Calculated properties

YNi5B2 (Immm), neutral vacant B site (Va(B)), 32-atom cell; HSE12s; electronic density of states near the Fermi level (within about 0.4 eV) 0.391 states/eV per atom
Pt4S3Se3Te2 (Cm), sheet, 1 layer; rVV10; formation energy per atom -0.28 eV per atom
ZrZn3 (P63/mmc), (0001) surface, 10.8 Å film; HISS (remark: doubtful: it includes the strain energy of another functional's geometry); surface energy γ 1.58 J/m2
NaCuC2 (P4/mmm); PBEsol+D3(BJ); hole effective mass (harmonic mean over directions) 1.676 m0
Au3Ag2BiIn2 (Fmmm); HSE06 (remark: doubtful: the cell and its end members may not have kept one structure); mixing enthalpy with respect to Pmmm Au3Ag3In2 and Pmmm Au3Bi3In2 28.75 meV per atom
frankdicksonite (BaF2), Cs on the Ba site (Cs(Ba)), 1 in 8; r2SCAN; energy of substitution 7.43 eV
Ti2WC2 (R3m); HSE06; B0 267 GPa
Ca6O5F (C2/m), (010) surface, 5.1 Å film; r²SCAN+D3(BJ); surface energy γ 1.87 J/m2